wurtzite AlN (P6$_{3}$mc), V$_\text{N}$–Ge$_\text{Al}$ complex, charge -3, spin 1/2, about Cs symmetry, nucleus: Al with 4 N at 1.81 to 1.94 Å, 3.27 Å from the atom with the most spin, mean of 2 alike by HSE06 (remark: the isotropic part lacks core polarization) -> isotropic ²⁷Al hyperfine coupling a -4.51 MHz, axial ²⁷Al hyperfine coupling b (A∥ = a + 2b) 0.22 MHz
alpha-Al2O3 (R-3c), C on O's site next to interstitial Cu, charge 0, spin 1/2, about C1 symmetry, nucleus: Al with 5 O at 1.84 to 2.12 Å, 1 C at 1.93 Å and 1 Cu at 2.21 Å, 2.21 Å from the atom with the most spin by PBEsol on HSE06 geometries (remark: the isotropic part lacks core polarization) -> isotropic ²⁷Al hyperfine coupling a 15.3 MHz, axial ²⁷Al hyperfine coupling b (A∥ = a + 2b) 2.87 MHz